DFT results

## CdLi2SiTe4 [I-4, #82], wavelength: 2090
crystal optics for second-harmonic generation (r²SCAN's bands, shifted to HSE06's gap) results
Δn at 2090 nm: 0.092
shortest phase-matched second-harmonic wavelength: 732 nm